Computed values

1. trigonal Mn$_4$Fe$_2$Ga$_3$ (space group P$\bar{3}$m1): r²SCAN G 45 GPa, Young's modulus E 118 GPa
2. monoclinic GaSe (space group C2/c): vdW-DF-cx ΔE$_f$ -0.45 eV atom⁻¹ [measured: GaSe (phase not stated): formation enthalpy = -161.2 kJ/mol]
3. tetragonal MnZnGe (space group P4/nmm): r²SCAN ΔE$_f$ -0.07 eV atom⁻¹
4. tetragonal Cr$_2$Be (space group I4/mcm): r²SCAN net magnetization 0.00 Bohr magnetons per atom
5. tetragonal LaMnAsTe (space group I$\bar{4}$m2): HSE06 calculated E$_{gap}$ 0.37 eV
6. orthorhombic Ti$_3$Mn$_3$GeSi$_2$ (space group Pnma): r²SCAN maximum magnetic moment on an individual atom 3.07 Bohr magnetons, net magnetization 0.00 T, magnitude of the spin polarisation P at the Fermi energy 0.00 %, energetic preference for ferromagnetism over the lowest-lying alternative ordering -74 meV per magnetic atom
7. trigonal GeSiH$_2$ (space group P$\bar{3}$m1): HSE06 calculated direct band gap 2.22 eV, ρ 2.10 g cm⁻³, energy relative to the most stable decomposition products 69 meV per atom
8. trigonal BeAlAsTe (space group P3m1): r²SCAN+rVV10 G 42 GPa, Young's modulus E 104 GPa
9. hexagonal BaCr$_2$ReO$_6$ (space group P6$_3$22): r²SCAN+U (remark: the magnetic order is undecided) maximum magnetic moment on an individual atom 2.42 Bohr magnetons, net magnetization 0.00 T, energetic preference for ferromagnetism over the lowest-lying alternative ordering -88 meV per magnetic atom
10. tetragonal InHf$_2$TaO$_8$ (space group I$\bar{4}$2m), (102)-oriented surface: r²SCAN γ$_{surf}$ 1.54 J/m2
11. IrTaNbO7 (space group Cm): r²SCAN+rVV10 ρ 7.11 g cm⁻³, energy relative to the most stable decomposition products 157 meV per atom, E$_{coh}$ 6.53 eV atom⁻¹, DOS(E$_F$) 0.13 per eV per atom
12. rhombohedral CsNi$_4$As$_7$ (space group R$\bar{3}$), (10$\bar{1}$4)-oriented surface, NM calculation: r²SCAN (remark: perhaps lowered by a distortion) γ$_{surf}$ 0.04 J/m2
13. orthorhombic Sr$_4$N$_2$S (space group Pnma): r²SCAN ρ 4.29 g cm⁻³, E$_{coh}$ 4.03 eV atom⁻¹
14. monoclinic AlRuVO$_5$ (space group P2/c): r²SCAN+U calculated direct band gap 0.13 eV
15. InCr2BS6 (space group P42/nnm): r²SCAN+rVV10 V/N 17.9 A^3/atom
16. tetragonal ScIn$_4$N$_5$ (space group I4/m): r²SCAN ΔE$_f$ -0.35 eV atom⁻¹